Computed values

r2SCAN meta-GGA run on Al1 N1 Ti2 (P6_3/mmc, No. 194), Mₙ₊₁AXₙ structure, (10-10) plane sheared along [-12-10], remaining stresses relaxed to zero finished: shortest Al–Al bond length at peak stress among bonds present in the unstrained crystal = 2.8 angstrom, length of the longest original Al–Al bond at the stress maximum = 3.40 angstrom, minimum Ti–N distance at maximum stress among atoms that are neighbors in the unstrained crystal = 1.97 angstrom, d_max(Ti–N) at peak stress over pairs that are neighbors at zero strain = 2.24 angstrom, minimum Ti–Al distance at maximum stress among atoms that are neighbors in the unstrained crystal = 2.81 angstrom, d_max(Ti–Al) at peak stress over pairs that are neighbors at zero strain = 2.90 angstrom